{"compound": "Li5BiO", "space_group": "F-43m", "method": "DFT (PBE)", "calculated smallest direct gap [eV]": 0.168}
{"compound": "Ta2NbTiN4", "space_group": "P3m1", "system": "+1% biaxial strain in the (0001) plane", "method": "r2SCAN+SOC", "near-Fermi-level density of states (DOS, window half-width ≈ 0.4 eV) [states/eV per atom]": 0.302}
{"compound": "TiNbSi2", "space_group": "R-3m", "method": "PET-MAD-S 1.6 (machine-learned potential)", "remark": "without LO-TO splitting", "highest-frequency Γ mode without LO–TO splitting [cm⁻¹]": 404}
{"compound": "LuNaSSe", "space_group": "I41md", "system": "+1.5% uniaxial strain along [110]", "method": "PBE+D3", "conduction-band effective mass [m_0]": 0.36}
{"compound": "VWN2", "space_group": "R-3m", "method": "DFT (r2SCAN)", "remark": "doubtful", "near-Fermi-level density of states (DOS, window half-width ≈ 0.2 eV) [states/eV per atom]": 0.743, "⟨vF⟩ [10⁵ m/s]": 4.586}
{"compound": "SnGeSi2O8", "space_group": "Imm2", "method": "DFT (PBEsol)", "calculated smallest direct gap [eV]": 2.535}
{"compound": "PtNiSi4", "space_group": "R-3m", "method": "DFT (PBEsol)", "near-Fermi-level density of states (DOS, window half-width ≈ 0.2 eV) [states/eV per atom]": 0.326}
{"compound": "ordered CdTe0.5Se0.5", "space_group": "P-4m2", "system": "-2.4% biaxial strain in the (110) plane", "method": "DFT (r2SCAN)", "hole effective mass (harmonic mean over directions) [m_0]": 0.213, "strain-induced change in total energy [meV atom⁻¹]": 4.987, "mean in-plane stress (negative in compression) [GPa]": -1.060}